When K2CaSn2S4 (C2/m) is calculated with r2SCAN+rVV10, the calculated band gap is 1.32 eV.
When Rb2TlPuCl6 (P21/c) is calculated with r2SCAN+rVV10, the formation energy is -2.17 eV per atom.
When NbFeSb (F-43m) is calculated with GW (G₀W₀@r2SCAN), the quasiparticle weight at valence top is 0.70 and the quasiparticle weight at conduction bottom is 0.75.
We ran r²SCAN on Y3ZnAl3Si2 (P-62m) and found that its electrons per atom (filled shells, Si 3p) is 3.0 and its band centre from the Fermi level (filled shells, Si 3p) is -2.97 eV.
We ran r²SCAN on Pd6ZnBi (P4/mmm) and found that its field gradient Vzz (Zn) is 0.26 ×10²¹ V/m², its field gradient's asymmetry (Zn) is 0.00, its quadrupole coupling size (Zn) is 0.763 MHz, its highest NQR line (Zn) is 0.229 MHz, its field gradient Vzz (Bi) is 5.53 ×10²¹ V/m² and its field gradient's asymmetry (Bi) is 0.00.
We ran r2SCAN+rVV10 on CsLiTlI3 (Cmcm) and found that its nearest neighbours (Li–I) is 2.76 Å, its nearest neighbours (Tl–I) is 3.36 Å and its nearest neighbours (Cs–I) is 3.84 Å.
When KFe2S2 (I4/mmm) is calculated with r²SCAN, the energy above hull is 30 meV/atom, the cohesive energy is 4.04 eV/atom and the density is 3.70 g/cm³.
We ran r²SCAN on Y8IrAg2 (C2/m) and found that its nearest neighbours (Y–Ag) is 2.87 Å and its nearest neighbours (Y–Ir) is 2.89 Å.
When La2Zn5In (Cmcm) is calculated with r²SCAN, the width of hyperbolic range is 0.00 eV and the mean interband ε2 from 800 to 2500 nm is 42.
We ran r²SCAN on SrNiSn2 (Pnma) and found that its absorption of a small sphere in water (400 to 700 nm) is 21 μm²/μm³ and its absorption of a small sphere in water (700 to 1350 nm) is 8.1 μm²/μm³.
When Cs2AuBr7 (I4/mmm) is calculated with HSE, the calculated least direct gap is 2.00 eV, the calculated band gap with spin-orbit coupling is 1.88 eV and the calculated least direct gap with spin-orbit coupling is 2.01 eV.
When La2HgGe2 (P4/mbm) is calculated with r²SCAN, the formation energy is -0.81 eV per atom.